Formula; Case; Functional; Remark; Momentum-transfer cross section (at 100 eV) [Å²]; Momentum-transfer cross section (at 300 eV) [Å²]; Momentum-transfer cross section (at 1000 eV) [Å²]; Momentum-transfer cross section (at 3000 eV) [Å²]
an isolated pair of neutral Ne and Sn atoms; lowest electronic state found, classical scattering by the repulsive part of the potential, by centre-of-mass energy; scalar-relativistic Hartree-Fock; not checked against measurements; 3.48; 2.08; 1.01; 0.473
neutral S atom interacting with a neutral Ir atom in vacuum; CM-frame energies, classical scattering off the repulsive wall of the lowest electronic state found; scalar-relativistic r²SCAN; not checked against measurements; 3.93; 2.54; 1.37; 0.704
an isolated pair of neutral N and Lu atoms; lowest electronic state found, classical scattering by the repulsive part of the potential, by centre-of-mass energy; scalar-relativistic LDA; not checked against measurements; 2.56; 1.61; 0.831; 0.398
neutral Sc atom interacting with a neutral Sr atom in vacuum; CM-frame energies, classical scattering off the repulsive wall of the lowest electronic state found; scalar-relativistic LDA; not checked against measurements; 4.22; 2.51; 1.27; 0.613
neutral Re atom interacting with a neutral Au atom in vacuum; CM-frame energies, classical scattering off the repulsive wall of the lowest electronic state found; scalar-relativistic LDA; not checked against measurements; 5.45; 3.69; 2.23; 1.32
an isolated pair of neutral Co atoms; lowest electronic state found, classical scattering by the repulsive part of the potential, by centre-of-mass energy; scalar-relativistic CCSD(T); not checked against measurements; 3.05; 1.91; 1.04; 0.558
neutral Fe atom interacting with a neutral Ni atom in vacuum; CM-frame energies, classical scattering off the repulsive wall of the lowest electronic state found; scalar-relativistic PBE0; not checked against measurements; 3.09; 1.92; 1.04; 0.558
neutral Kr atom interacting with a neutral Pd atom in vacuum; CM-frame energies, classical scattering off the repulsive wall of the lowest electronic state found; scalar-relativistic PBE0; not checked against measurements; 4.62; 3.00; 1.69; 0.880